Simulation summary

Cu substituting for Pt in orthorhombic PtSi (space group Pnma) (6.25% Cu) was studied in PBEsol, where its density of states within about 0.4 eV of the Fermi level equals 0.256 states/eV per atom. YbCu2 (space group P63/mmc, #194) was studied in r2SCAN, where its lattice constant a equals 5.175 Å and its lattice constant c equals 8.415 Å. Within HSEsol, a neutral Pt vacancy in ScHfPt (space group Pnma) (24-atom cell) is found to have a density of states within about 0.4 eV of the Fermi level of 0.471 states/eV per atom. A neutral Ge vacancy (V_Ge) (5-fold site) in YPt2Ge2 (space group P4/nmm, #129) (30-site supercell, all Δμ = 0 relative to the elemental phases) was studied in vdW-DF3-opt2 (remark: doubtful: it includes the strain energy of another functional's geometry), where its formation energy equals 1.5 eV. Sr2AgGa (space group Amm2, #38) was studied in MACE-MPA-0 (machine-learned potential) (remark: doubtful: it relaxed to a cell whose proportions differ from the given one's by over 8%), where its bulk modulus equals 24 GPa. Within r2SCAN+SOC, HfZrIn2N4 (space group Imma, #74) is found to have a density of states within about 0.4 eV of the Fermi level of 0.170 states/eV per atom. Zr2Sn (space group Pnma) was studied in PBEsol, where its lowest optical phonon at the zone centre (negative if imaginary) equals 69.93 cm⁻¹. Cr2AlC (11-20) (space group R-3m, #166) (slab thickness = 5.6 Å) was studied in r2SCAN, where its density of states within about 0.2 eV of the Fermi level equals 0.425 states/eV per atom, its spin polarisation near the Fermi level equals 6.15 % and its largest spin moment on one atom equals 2.728 μB.